Simulation summary

| compound | symmetry | system | functional | remark | hole eff. mass (directional harmonic avg.) [m0] |
|---|---|---|---|---|---|
| Pb₂BiNbO₆ | #25 | - | rev-vdW-DF2 | doubtful | 1.470 |
| thortveitite-type Mg₂As₂O₇ | #12 | +1% uniaxial strain along [100] | WC | doubtful | 2.551 |